First-principles data

[LDA] Cs2NaNbOF5 (space group I4mm), -1% [110] uniaxial strain: density of states N(E) averaged over approximately E_F ± 0.2 eV = 0.542 states/eV per atom